Calculated properties

Calculations on an ultrathin sheet of trigonal SSeZr in P3m1 (1 layer) with SCAN (remark: doubtful) yield an ionization potential (IP) of 6.09 eV. With PBE0@PBE, we obtain for an orthorhombic HfMoO5(100) slab in Pmn2_1 (7.7 Å film) an ionization potential (IP) of 8.60 eV. Calculations on a tetragonal AlN2Sc(110) slab in P4/mmm (6.4 Å film) with r2SCAN+D3(BJ)-ATM yield an ionization potential (IP) of 3.67 eV. With PBE+D3(BJ), we obtain for an ultrathin sheet of rhombohedral MoSeTe in R3m (3 layers) (remark: doubtful) an ionization potential (IP) of 5.35 eV.